First-principles data

With HSE06, we obtain for Al2PbS4 [I422] a N_v*K* (electrons, HSE06) of 1, a HSE06 electron effective mass along the lightest direction of 0.31 mₑ, a HSE06 electron effective mass along the heaviest direction of 0.32 mₑ, a HSE06 minimum direct CB1–CB2 splitting near the CBM of 0.63 eV, an assured n-type complexity factor calculated with the HSE06 hybrid functional of 1 and an assured m*_DOS,e (HSE06) of 0.30 mₑ.

With HSE06, we obtain for CuLaTeS [P21/c] a N_v*K* (electrons, HSE06) of 1.4, a HSE06 electron effective mass along the lightest direction of 0.21 mₑ, a HSE06 electron effective mass along the heaviest direction of 1.65 mₑ, a HSE06 minimum direct CB1–CB2 splitting near the CBM of 1.23 eV, an assured n-type complexity factor calculated with the HSE06 hybrid functional of 1.4 and an assured m*_DOS,e (HSE06) of 0.52 mₑ.